Computed values

r2SCAN+rVV10 predicts that BaZn$_3$Sb$_3$ (P6$_3$/m) has a DOS at the Fermi level (SOC included) of 0.36 per eV per atom.